NiSb2 (space group Pnnm) was studied in GGA-PBEsol, where its bulk elastic modulus equals 101 GPa.

Within GGA-PBEsol, trigonal ordered Mg₀.₅Hg₀.₅S (space group #156) ([1-100] axis strained by +2.25%, remaining dimensions unchanged) (remark: without LO-TO splitting) is found to have a top zone-centre optical mode of 340 cm⁻¹.

K3NaN4Cl2 (space group Cm) was studied in GGA-PBEsol, where its average volume per atom equals 21.4 Å³/atom.

Within HSE06 hybrid DFT, Pd3InSn2 (space group Cmmm) is found to have an average volume per atom of 20.3 Å³/atom.

Within HSE06 hybrid DFT, C (space group Fd-3m) (-3% biaxial strain in the (110) plane) is found to have a theoretical minimum direct band gap of 6.577 eV. Experiment gives unstrained C (diamond, Fd-3m) a smallest direct gap of 7.3 eV (Γ25'v to Γ15c).

Within r2SCAN meta-GGA, LiRuF6 (space group P312) is found to have an average volume per atom of 11.8 Å³/atom.

Within HSE03, cubic Zr-Pt-Pd-Zn compound ZrPtPdZn (space group #216) is found to have a lowest zone-centre optic mode frequency (negative when imaginary) of 82.55 cm⁻¹.

monoclinic vanadium titanium germanide VTiGe₄ (space group #12) was studied in GGA-PBEsol, where its near-Fermi-level density of states (DOS, window half-width ≈ 0.2 eV) equals 0.564 states/eV per atom, its Hill shear modulus equals 91.50 GPa, its Young's modulus E in the Hill approximation equals 223.0 GPa, its isotropic Poisson ratio (VRH) equals 0.218, its polycrystalline longitudinal elastic wave velocity vl equals 5.945 km/s and its polycrystalline transverse sound velocity equals 3.568 km/s.

cubic Mg-Ti-Ir-In compound MgTiIrIn (space group #216) was studied in GGA-PBEsol, where its cell length a equals 6.387 Å, its mass density equals 9.666 g/cm3 and its mean distance to the closest neighbouring atom equals 2.766 Å.

AlN (space group P42/mnm) was studied in HSE06+BSE, where its n(589 nm) with excitonic effects equals 2.164. In experiments on AlN (wurtzite, P63mc), the refractive index is 2.15 (300 K, infrared).

InAl3N2As2 (space group P3m1) (at 5 GPa) was studied in GGA-PBEsol, where its average volume per atom equals 16.6 Å³/atom.

Within rVV10, trigonal Pt₂S₃Se₃Ti (space group #156) (in the unit cell of HfPt₂S₃Se₃) is found to have a theoretical VBM–CBM gap of 0.00 eV.

Within GGA-PBEsol, rhombohedral AsO₈Sr₃V (space group #160) (remark: doubtful) is found to have an orientationally averaged effective hole mass (harmonic average) of 2.179 m_0.

hexagonal AlCaOSb (space group #186) was studied in SOGGA11, where its orientationally averaged effective hole mass (harmonic average) equals 0.280 m_0.

Within r2SCAN meta-GGA, body-centered cubic Mo (uniaxial strain ε = +0.5% along [110]) is found to have a mass density of 10.18 g/cm3, a mean distance to the closest neighbouring atom of 2.723 Å, a shortest Mo–X distance (X in the first shell) of 2.723 Å, a longest Mo–neighbour distance in the first coordination sphere of 2.736 Å and an average lateral strain of -0.147 %. Measurements on unstrained Mo (Im-3m) find a density of 10240 kg/m³.

Within AM05, SiWCN (space group P3m1) is found to have a theoretical VBM–CBM gap of 0.00 eV.

Within PBEsol+SOC, tetragonal yttrium cobalt silicide YCo₂Si₂ (space group #139) (in the unit cell of YAu₂Si₂) is found to have a near-Fermi-level density of states (DOS, window half-width ≈ 0.2 eV) of 0.671 states/eV per atom, a largest on-site spin moment of 0.641 μB and a magnitude of the largest atomic orbital magnetic moment of 0.031 μB.

Within DD-PBE0, trigonal ordered Ga₀.₂₅Al₀.₇₅As (space group #156) is found to have a theoretical VBM–CBM gap of 1.79 eV. Measurements on Ga0.25Al0.75As (alloy, F-43m) find a band gap of 2.0 eV (300 K, indirect, Schottky barrier photoresponse).

Within LDA (VWN), tetragonal CoLuOP (space group #129) ((001)-plane biaxial strain: +1.5%) is found to have a net spin moment of 0.08 μB/atom.

tetragonal potassium silver carbide KAgC₂ (space group #123) was studied in HSE06 hybrid DFT, where its average volume per atom equals 24.8 Å³/atom.

tetragonal chromium tungsten antimonide Cr₃WSb₈ (space group #89) ((110)-plane biaxial strain: -1.2%) was studied in HSE06 hybrid DFT, where its near-Fermi-level density of states (DOS, window half-width ≈ 0.4 eV) equals 0.406 states/eV per atom, its spin polarization around the Fermi energy equals 20.08 %, its largest on-site spin moment equals 4.118 μB, its E(ε) − E(0) equals 3.100 meV/atom and its mean biaxial stress (tension positive) equals -1.882 GPa.

tetragonal ordered In₀.₂Al₀.₈P (space group #82) was studied in SevenNet-l3i5 (machine-learned potential), where its E_form equals -0.56 eV per atom.

ZrTe2 (space group R-3m) was studied in DFT-LDA, where its lowest zone-centre optic mode frequency (negative when imaginary) equals 98.08 cm⁻¹.

rhombohedral La-Co-Cu compound LaCoCu₂ (space group #160) was studied in GGA-PBEsol, where its lowest zone-centre optic mode frequency (negative when imaginary) equals 68.21 cm⁻¹.

Within rMS-RPBEl, TaWSe3S (space group Pm) (+1.5% biaxial strain in the (001) plane, other dimensions held) is found to have a near-Fermi-level density of states (DOS, window half-width ≈ 0.2 eV) of 0.461 states/eV per atom.

Within optB88-vdW, cubic hafnium telluride Hf₃Te (space group #221) (remark: doubtful: it includes the strain energy of another functional's geometry) is found to have an E_form of -0.02 eV per atom.

Within r2SCAN meta-GGA, cubic Ca-Mg compound CaMg₃ (space group #225) is found to have a bulk elastic modulus of 32 GPa.

Within Stillinger-Weber (force field), Zn5S3Se2 (space group C2) is found to have an average volume per atom of 21.2 Å³/atom.

orthorhombic V-Mo-Pt-Ni compound VMoPtNi (space group #47) was studied in HSE06 hybrid DFT, where its theoretical VBM–CBM gap equals 0.00 eV.

Within GGA-PBEsol, hexagonal C₂SiV₃ (space group #194) is found to have a near-Fermi-level density of states (DOS, window half-width ≈ 0.4 eV) of 0.683 states/eV per atom, a Hill shear modulus of 139.1 GPa, a Young's modulus E in the Hill approximation of 349.8 GPa, a second-order elastic constant C11 of 382.7 GPa, a second-order elastic constant C12 of 141.8 GPa and a second-order elastic constant C13 of 177.3 GPa.

Within HSE06 hybrid DFT, tetragonal magnesium zirconium copper germanide Mg₂ZrCu₄Ge (space group #123) is found to have a bulk elastic modulus of 87 GPa.

Within HSE06 hybrid DFT, tetragonal W-Ni compound W₂Ni (space group #140) is found to have an E_form of 0.24 eV per atom.